First-principles data

FeCa6N5 [#193] by r²SCAN → E_form -0.95 eV per atom
Sr2Cl2Se2O8 [#12] by r²SCAN → E_form -1.52 eV per atom
PaCs2I2Cl4 [#139] by r²SCAN+rVV10 → centroid of the occupied I 5p PDOS (E_VBM = 0) -2.75 eV, 3p-projected electron count per Cl site in the occupied bands 5.4, centroid of the occupied Cl 3p PDOS (E_VBM = 0) -4.16 eV
Cd2KRbCl6 [#63] by r²SCAN+rVV10 → average Bader charge of Rb 0.86 e, average Bader charge of K 0.88 e, average Bader charge of Cd 1.19 e, average Bader charge of Cl -0.69 e